ZnO, antimony dopant on a zinc site (Sb_Zn), charge +2, spin 1/2, about C3v symmetry, nucleus: Zn with 4 O at 1.93 to 2.08 Å, 3.35 Å from the atom with the most spin, mean of 6 alike / r²SCAN on HSE06 geometries (remark: this charge is never the stable one) / ⁶⁷Zn quadrupolar coupling constant CQ 21.8 MHz / spin-up minus spin-down electron count in the atom's Voronoi cell 0.004 electrons
diamond cubic Si in Fd-3m, Ge on Si's site next to In on Si's site, charge -1 / r2SCAN meta-GGA (remark: such values missed their lab check; one k-point can split like atoms by about 0.3 eV; the frozen core may make Si's shifts 10 to 20% too large) / initial-state contribution to the Si 2p XPS binding-energy shift from the pristine crystal, averaged over 3 atoms 3.0 Å from the defect centre -0.29 eV / initial-state contribution to the Si 2p XPS binding-energy shift from the pristine crystal, averaged over 3 atoms 3.2 Å from the defect centre -0.77 eV / initial-state contribution to the Si 2p XPS binding-energy shift from the pristine crystal, averaged over 4 atoms 4.0 Å from the defect centre -0.23 eV / initial-state contribution to the Si 2p XPS binding-energy shift from the pristine crystal, averaged over 3 atoms 4.1 Å from the defect centre -0.32 eV / initial-state contribution to the Si 2p XPS binding-energy shift from the pristine crystal, averaged over 6 atoms 4.9 Å from the defect centre -0.29 eV